WC run on orthorhombic nickel germanide finished: density of states within about 0.2 eV of the Fermi level = 0.275 states/eV per atom